Q: What does r²SCAN give for TiIrPt2 (P4/mmm)?
A: The B$_{0}$ is 282 GPa.